Calculated properties

trigonal HfZrS4 (P-3m1) by SevenNet-l3i5+D3(BJ) (machine-learned potential) (remark: without LO-TO splitting) → maximum zone-center phonon frequency (no LO-TO splitting) 369 cm-1
In4TeSe2S, nanosheet by r²SCAN → lattice parameter a 4.078 Å, b-axis length 7.036 Å, nearest-neighbor distance averaged over all atoms 2.635 Å, thickness between the outermost atoms 5.553 Å
rhombohedral InAlPAs (R3m) by HSE06@PBE → calculated direct gap E_g,dir 1.964 eV
monoclinic BaS2 (C2/c), (001) biaxial strain, ε = +2% by WC → strain energy per atom 3.861 meV/atom, mean biaxial stress (tension positive) 1.054 GPa
orthorhombic ScB5P6 (Amm2) by optB88-vdW → E_form 0.1 eV atom⁻¹
monoclinic InGa3Al2N6 (Cm), (001) biaxial strain, ε = +1% by r²SCAN → electron band mass 0.21 m0
trigonal InGa2SbAs2 (P3m1) by PBE → lowest Γ-point phonon frequency excluding acoustic modes (imaginary reported as negative) 39.27 cm-1
rhombohedral Hf2Ti2C3N (R3m), -0.8% uniaxial strain parallel to [1-100] by PBE → atomic volume 11 A^3/atom